## Al4CoIr2La in #166
r2SCAN meta-GGA results
average DOS within approximately ±0.4 eV of the Fermi level: 0.398 states/eV per atom

## ZnTi3C2 MAX phase, Hf_Ti (3-fold site), 1 out of 24
r2SCAN+SOC results
average DOS within approximately ±0.4 eV of the Fermi level: 0.434 states/eV per atom

## Zn2AuPdSr2 in #26
DFT (PBEsol) results
average DOS within approximately ±0.4 eV of the Fermi level: 0.504 states/eV per atom
maximum zone-centre vibrational frequency of the computational cell: 159.3 1/cm
energy relative to the composition-weighted average of SrPdZn and SrAuZn in their Pnma forms: 2.210 meV atom⁻¹

## Pd4ScCa2Ge3 in #115, Sb_Ge (8-fold site), 16.7% Sb-doped
HSEsol results
average DOS within approximately ±0.4 eV of the Fermi level: 0.413 states/eV per atom

## Zn6ScY in #123, Au_Zn (next to 2 Sc, 2 Y and 10 Zn), 1 out of 24
HISS results
average DOS within approximately ±0.4 eV of the Fermi level: 0.224 states/eV per atom

## AlCr4B6 in #65, Ge_Al, 1 out of 4
r2SCAN meta-GGA results
average DOS within approximately ±0.4 eV of the Fermi level: 0.462 states/eV per atom

## SnPd8 in #139
r2SCAN meta-GGA results
average DOS within approximately ±0.4 eV of the Fermi level: 0.961 states/eV per atom

## NiCaCN in #129
HSE06 hybrid DFT results
average DOS within approximately ±0.4 eV of the Fermi level: 0.212 states/eV per atom